First-principles data

| Crystal | Case | Functional | Remark | Result |
|---|---|---|---|---|
| gas-phase dissociative ionization e⁻ + MoCpH(CO)2 → MoCp(CO)2 + H⁺ + 2 e⁻ | - | ωB97M-V//ωB97X-D3(BJ) | not checked against measurements; a ground state's spin is unsure | E_th (thermochemical, 0 K) 16.18 eV |
| an isolated pair of neutral W and Hg atoms | lowest electronic state found, the interaction energy over the bare nuclei's repulsion | scalar-relativistic r²SCAN | not checked against measurements | interatomic screening function at 1 Å separation 0.00385; interatomic screening function at 1.1 Å separation 0.00267 |
| NiAl(110) (clean surface) | Cl atom (in Cl5Si2; bonded to Si; one of 5 alike) of reacted Si2Cl6 (split into Cl5Si2 (on Ni) and Cl (on Al and Ni)), adsorbed at a surface density of 1.08 × 10¹⁴ per cm² | r²SCAN+rVV10 | other products may be lower | d_Cl-Si 2.05 Å; vertical position with respect to the top non-H surface atom prior to adsorption 3.5 Å |
| gas-phase dissociative electron attachment e⁻ + SeH(SiMe3) → Se(SiMe3) + H⁻ | - | r²SCAN-D4//ωB97X-D3(BJ) | not checked against measurements | E_th (thermochemical, 0 K) 2.56 eV |